{"formula": "Mo on the Si sublattice at the (131) twin in C54 TiSi2", "case": "solute coverage 2.74 nm⁻², axes a < b < c", "xc": "r2SCAN", "minimum Mo-Si internuclear distance [Å]": 2.45, "minimum Mo-Ti internuclear distance [Å]": 2.77, "net Bader charge of the Mo solute atom [e]": 0.03, "Δδn (normal expansion, relative to clean GB) [Å]": 0.12}